DFT results

GGA-PBEsol gives the (0001) surface of C40 tantalum digermanide (d_slab = 4.5 Å) an E_surf of 1.81 J m-2.
GGA-PBE gives the (11-20) surface of AgIn (P-6m2) (4.9 Å film) an average nearest-neighbor distance ⟨d_NN⟩ of 2.872 Å, a film thickness measured between the outermost atomic centers of 3.689 Å and a smallest interatomic separation of 2.828 Å.
GGA-PBEsol predicts that monoclinic AgCu8N3 (C2/m) has a cell length a of 10.60 Å, a cell length b of 7.986 Å and a unit cell dimension c of 8.370 Å.
PW91 predicts that trigonal CaMg2Bi2 (P-3m1) has a calculated E_g^dir of 0.578 eV.
rVV10 gives a sheet of Bi3Sb5S6Se6 an average nearest-neighbor distance ⟨d_NN⟩ of 2.680 Å, a thickness d from the bottommost to the topmost atom of 11.07 Å, a cell length a of 4.026 Å, a cell length b of 11.30 Å, an average nearest-neighbor distance around Bi (CN = 3) of 2.832 Å and an average nearest-neighbor distance around Sb (CN = 3) of 2.674 Å.
r²SCAN gives a Sb-on-Sn substitution (Sb_Sn) in rhombohedral GeSiCSn (R3m) (site fraction 1/7) a density of states N(E) averaged over approximately E_F ± 0.4 eV of 0.127 states/eV per atom.
GGA-PBE gives the (111) surface of face-centered cubic copper (d_slab = 16.8 Å) an average nearest-neighbor distance ⟨d_NN⟩ of 2.563 Å, a film thickness measured between the outermost atomic centers of 14.65 Å and a smallest interatomic separation of 2.559 Å.
GGA-PBE predicts that SnSi5C6 (Cm) has a calculated widest band gap in the vicinity of the Fermi level of 2.047 eV and a calculated HOMO-LUMO energy gap ΔE_HL of 2.047 eV.